Calculated properties

Within r2SCAN on r2SCAN+rVV10 geometries, a surface O atom (bonded to 2 Al, and to Si of the adsorbate; accepting an H bond from O; 0.1 Å above the adsorbate-free surface's top heavy atom) beside the adsorbed product of the step O-H* + SiH2(NHtBu)2 → O-SiH2(NHtBu)* + tBuNH2 on hydroxylated (0001) surface of α-Al2O3 with a bridging OH density of 15.3 nm⁻² (coverage 0.73 × 10¹⁴ cm⁻²) (remark: the product may have lower forms) is found to have a Bader atomic charge q(O) in the electronic ground state of -1.64 e and a Bader charge of O with the core hole (hole charge included) of -0.94 e.